formula  symmetry  method  formation energy [eV/atom]
Co3VN4  P-43m  r2SCAN  -0.3